{"compound": "InGaZnO4 in the amorphous state", "system": "Zn atom (bonded to 4 O; 3.54 Å from the defect) at an O vacancy (charge +2; the missing O was bonded to 1 Ga and 3 Zn; nearest metals Zn at 2.1 Å, Zn at 2.1 Å, Ga at 2.1 Å, Zn at 2.3 Å and Ga at 3.1 Å)", "method": "HSE06 on r2SCAN geometries", "remark": "such values missed their lab check; a learned potential made the glass; the sign means little, as η is near 1", "⁶⁷Zn quadrupole coupling constant (C_Q) [MHz]": 14.7}